DFT results

chalcopyrite BeSiAs<sub>2</sub> (temperature: 300, grain: 20, mass of: Be, mass: 112.4) was studied in Boltzmann equation in r2SCAN+rVV10, with Be's mass set to 112.4, where its direction-averaged κ<sub>L</sub> (20 nm grains, 300 K, r²SCAN phonon BTE, one element's mass changed) equals 3.98 W/(m·K).
Within DFT-r2SCAN, YPtGa5 (space group P4/mmm) is found to have a net magnetization of 0.00 μB per atom.